Computed values

PET-OMat-S (machine-learned potential) run on Cd₃Hg₃S₂Se₄ in P3m1, #156 finished: elastic stiffness c44 = 13.22 GPa, ν_VRH = 0.352, polycrystalline longitudinal sound velocity = 3.230 km s⁻¹, polycrystalline transverse sound velocity = 1.545 km s⁻¹, Debye temperature Θ_D from the average sound velocity = 168.2 K
r2SCAN+SOC run on Cd6S5Se in C2/m finished: calculated E_g^dir = 0.500 eV
DFT (r2SCAN) run on AgNb₂Ru in P4/mmm, #123 finished: density of electronic states g(E) within roughly 0.2 eV on either side of the Fermi level = 0.783 states/eV per atom, ⟨v_F⟩ = 4.982 10⁵ m/s
DFT-PBEsol run on MoWO6 in Pma2 finished: formation energy = -2.09 eV atom⁻¹
DFT (r2SCAN) run on GaOSc₃ in Pm3̄m, #221 finished: density of electronic states g(E) within roughly 0.4 eV on either side of the Fermi level = 0.629 states/eV per atom
hybrid DFT (HSE06) run on MnPd in Cmmm, #65 (remark: not the ground state; doubtful: it relaxed to a cell whose proportions differ from the given one's by over 8%) finished: magnetic moment per atom = 2.33 μ_B/atom
DFT (r2SCAN) run on GeSnSrZn₂ in I4mm, #107, cell parameters taken from SrZn₂GaGe finished: density of electronic states g(E) within roughly 0.2 eV on either side of the Fermi level = 0.249 states/eV per atom, Drude plasma energy ħω_p averaged over directions = 3.844 eV, basal-plane Drude plasma energy ħω_p = 4.143 eV, Drude plasma frequency for light polarized along c = 3.163 eV, orientationally averaged ρλ figure of merit = 26.65 10⁻¹⁶ Ω m², resistivity–mean free path product in the basal plane = 24.64 10⁻¹⁶ Ω m²
AM05 run on TiHfCN in Pmm2 finished: density of electronic states g(E) within roughly 0.2 eV on either side of the Fermi level = 0.663 states/eV per atom, ⟨v_F⟩ = 2.665 10⁵ m/s